crystal, space group, case, functional, result
Nb6Fe7, "R-3m, rhombohedral", -, DFT (r2SCAN), electronic density of states near the Fermi level (within about 0.4 eV) 0.912 states/eV per atom; DOS spin polarization near E_F 10.99 %; largest atomic spin magnetic moment 2.723 μ_B
Pt3PdGeSi3, Pm, "neutral Ge vacancy, 32-atom cell", DFT (r2SCAN), electronic density of states near the Fermi level (within about 0.4 eV) 0.230 states/eV per atom